Calculated properties

According to rev-vdW-DF2, SiH$_{2}$Cl adsorbed on C54-TiSi$_{2}$(111) with Si termination has a Bader net charge Q$_{ads}$ of -0.34 e, a ΔΦ upon adsorption (1 adsorbate per 1.36 nm²) of 0.39 eV and an ω$_{max}$ of the adsorbate (harmonic) of 2083 cm^-1.
According to rev-vdW-DF2, IrF$_{6}$ on CH$_{3}$-precovered Ir(111) (5.8 CH$_{3}$/nm²) (lateral cell area: 1.03 nm²) has a Bader net charge Q$_{ads}$ of -1.32 e, a change in work function due to adsorption of 1.76 eV and an ω$_{max}$ of the adsorbate (harmonic) of 622 cm^-1.
At the rev-vdW-DF2 level, Ru(CH3C(O)CHC(CH2)O)(acac) adsorbed on Ru(10-15) (acac: acetylacetonate) shows a Bader net charge Q$_{ads}$ of -1.29 e, a ΔΦ upon adsorption (1 adsorbate per 1.69 nm²) of -0.46 eV and an ω$_{max}$ of the adsorbate (harmonic) of 3070 cm^-1.
According to rev-vdW-DF2, CH$_{3}$NHC adsorbate on Si-terminated RhSi(011) with the MnP structure (lattice axes b < a < c) has a Bader net charge Q$_{ads}$ of -0.50 e, a ΔΦ upon adsorption (1 adsorbate per 1.58 nm²) of -0.73 eV and an ω$_{max}$ of the adsorbate (harmonic) of 3390 cm^-1.
At the r²SCAN+rVV10 level, Me2AlCl on bare Rh(111) (adsorbed without dissociation, 1.01/nm²) (remark: partly dissociated, with a bond stretched by over 18%; at best metastable, as a reacted form is lower in r2SCAN+rVV10) shows a sum of the net atomic Bader charges over the adsorbate of 0.55 e and an adsorbate-induced work function change of -0.31 eV.
At the r²SCAN+rVV10 level, Ru(EtCp)2 adsorbed on bare cubic TaN(100), distorted (adsorbed without dissociation, 0.65/nm²) (remark: the thin slab distorts; the surface is metastable, as it has a lower form) shows a sum of the net atomic Bader charges over the adsorbate of -0.04 e and an adsorbate-induced work function change of -0.66 eV.
According to r²SCAN+rVV10, GaEt3 adsorbed on hydroxylated anatase TiO2(001), with 4.7 terminal OH per nm² (coverage 0.78 per nm², intact) (remark: the real surface's reconstruction is left out) has a sum of the net atomic Bader charges over the adsorbate of -0.01 e and a vacuum level shift ΔE$_{vac}$ due to adsorption of -0.03 eV.
At the rev-vdW-DF2 level, MoOCl$_{4}$ adsorbed on the Mo(110) surface precovered with 23.2 × 10^14 B atoms/cm² (lateral cell area: 1.12 nm²) (remark: an adsorbed state may be short-lived) shows a Bader net charge Q$_{ads}$ of -1.13 e, a change in work function due to adsorption of -0.14 eV and an ω$_{max}$ of the adsorbate (harmonic) of 831 cm^-1.